4H-SiC/SiO₂ heterostructure formed on the polar faces, Si atom (bonded to 3 O at 1.64 to 1.66 Å and 1 Si at 2.49 Å; 1.3 Å from the defect's centre; 4.6 Å into the amorphous SiO2 from the interface at the C face (000-1) of 4H-SiC) at an O vacancy (charge 0; 4.3 Å into the amorphous SiO2 from the interface at the C face (000-1) of 4H-SiC) in a stack
functional: PBEsol ΔSCF on HSE06 geometries
remark: atoms' shifts narrowly missed their lab check; one small model of the interface; the frozen core made Si's shifts 12% too large in test molecules; includes this model's interface dipole
core-level Si 2p binding-energy shift (relative to the mean line inside the 4H-SiC without the defect): 1.71 eV
initial-state part of the Si 2p shift (relative to the mean line inside the 4H-SiC without the defect): 0.72 eV
final-state (screening) part of the Si 2p shift (relative to the mean line inside the 4H-SiC without the defect): 0.99 eV

SiO₂-covered Si(001), Si atom (bonded to 3 Si at 2.34 to 2.39 Å; 0.0 Å from the defect's centre; 0.8 Å into the Si from the interface) at a Si dangling bond (backed by three Si, a centre of the Pb family) (charge -1; 0.8 Å into the Si from the interface) in a stack
functional: HSE06 ΔSCF
remark: atoms' shifts narrowly missed their lab check; one small model of the interface; the frozen core made Si's shifts 12% too large in test molecules
core-level Si 2p binding-energy shift (relative to the mean line inside the Si without the defect): -1.28 eV